{"formula": "bare Ru(0001)", "case": "reaction Ru(dmbd)(CO)3 → Ru(dmbd)(CO)2* + CO* (Ru(dmbd)(CO)3 = tricarbonyl(2,3-dimethylbutadiene)ruthenium) at a full inhibitor layer of pyridine (bound by pyridine → pyridine*; 2.5 per nm²), less one molecule per cell,, 1.57 nm² cell", "xc": "rev-vdW-DF2//r2SCAN+rVV10", "remark": "not checked against measurements", "reaction energy (from the separated reactants to the adsorbed products) [eV]": -3.75}